Computed values

Calculations on HfTaN in P4/nmm with GGA-PBEsol yield a C33 of 446.3 GPa, a C44 of 113.8 GPa, a Poisson's ratio from the Hill-averaged bulk and shear moduli of 0.298, a speed of sound (longitudinal, polycrystalline) of 5.100 km/s, a transverse sound velocity vt of the polycrystalline aggregate of 2.737 km/s and a Debye temperature from elastic constants of 378.9 K.